First-principles data

indium gallium aluminum antimonide InGa₃AlSb₅ in Cm, No. 8 by PET-OMat-S (machine-learned potential) => formation energy from the elements -0.13 eV per atom
intermetallic VCr₃Fe₅ in Imm2, No. 44 by MACE-MPA-0 (machine-learned potential) => formation energy from the elements 0.04 eV per atom
Be3ZnCd2Se3Te3 in P31m by DFT-LDA (remark: doubtful: it includes the strain energy of another functional's geometry) => formation energy from the elements -0.47 eV per atom
Os7Ru2As6 in R3 by r²SCAN => formation energy from the elements 0.33 eV per atom